Simulation summary

Compound & Space group & Theory & Result \\
\hline
Cs2CaU2O7 & I4/mmm, No. 139 & r2SCAN+U & Bader volume averaged over Cs sites 34.3 Å^3; Bader volume averaged over Ca sites 14.0 Å^3; Bader volume averaged over U sites 15.3 Å^3; Bader volume averaged over O sites 15.7 Å^3 \\
CsPCl6 & R-3m, No. 166 & r2SCAN+rVV10 & zz component of the Cs electric-field-gradient tensor in its principal axis system 2.99 ×10²¹ V/m²; electric field gradient asymmetry η at the cesium nucleus 0.00; unsigned quadrupole coupling constant (QCC) of Cs 0.248 MHz; highest pure quadrupole resonance frequency of cesium 0.053 MHz; zz component of the P electric-field-gradient tensor in its principal axis system -0.02 ×10²¹ V/m²; electric field gradient asymmetry η at the phosphorus nucleus 0.00 \\
Sc2ZrP & Cmcm, No. 63 & DFT (r2SCAN) & rigidity modulus 62.8 GPa; Young's modulus (Y) 155 GPa; Poisson's ratio (μ) 0.23; ρ_calc 4.39 g/cm^3; hydrostatic bulk modulus 95.3 GPa; universal anisotropy index A^U 0.25 \\
Rb2KNiF6 & I4/mmm, No. 139 & hybrid DFT (HSE06) & computed band gap 3.0 eV \\